## GaAlTe₂ in P6̄m2
r²SCAN+rVV10 and r²SCAN results
C11: 78.8 GPa
C12: 21.1 GPa
C13: 9.0 GPa
C33: 27.6 GPa
C44: 8.8 GPa

## Gd₃FeAlS₇ in P6₃, at 300 K
DFT-r2SCAN results
grain-interior phonon thermal conductivity parallel to a at 100 nm grain size: 0.53 W/mK
lattice thermal conductivity along the b axis within a single 100 nm grain: 0.53 W/mK
c-axis lattice thermal conductivity of a single 100 nm grain: 0.81 W/mK

## LiHo3Ge2O8F2 in C2/c, at 600 K
DFT-r2SCAN results
grain-interior phonon thermal conductivity parallel to a at 100 nm grain size: 1.4 W/mK
lattice thermal conductivity along the b axis within a single 100 nm grain: 1.4 W/mK
c-axis lattice thermal conductivity of a single 100 nm grain: 1.5 W/mK

## SrBiGaO₅ in C2/c, free holes
r²SCAN with spin–orbit coupling results
thermoelectric power (TEP) at 600 K with doping of 1e+18 per cubic centimetre: 781 μV K⁻¹
thermoelectric power (TEP) at 600 K with doping of 1e+19 per cubic centimetre: 582 μV K⁻¹
thermoelectric power (TEP) at 600 K with doping of 1e+20 per cubic centimetre: 384 μV K⁻¹
thermoelectric power (TEP) at 600 K with doping of 1e+21 per cubic centimetre: 184 μV K⁻¹

## sodium tetrasulfide (NaS₂) in I4̄2d, at 300 K
DFT-r2SCAN results
ω at 50% κ_ph accumulation: 31 cm⁻¹
ω at 90% κ_ph accumulation: 98 cm⁻¹

## yavapaiite-type BaGe(PO₄)₂, free holes
HSE06 with spin–orbit coupling results
thermoelectric power (TEP) at 600 K with doping of 1e+18 per cubic centimetre: 753 μV K⁻¹
thermoelectric power (TEP) at 600 K with doping of 1e+19 per cubic centimetre: 555 μV K⁻¹
thermoelectric power (TEP) at 600 K with doping of 1e+20 per cubic centimetre: 357 μV K⁻¹
thermoelectric power (TEP) at 600 K with doping of 1e+21 per cubic centimetre: 162 μV K⁻¹

## CdGa₂Cl₈ in C2/m
r²SCAN+rVV10 results
remark: without LO-TO splitting
highest-frequency Γ mode without LO–TO splitting: 416 cm⁻¹

## WMo₃Se₈ in P6̄m2, at 600 K
r²SCAN+rVV10 results
median free path ℓ of the phonons that carry heat: 62 nm
median group velocity of heat-carrying phonons: 2.7 km s⁻¹
median lifetime of the phonons responsible for heat conduction: 17 ps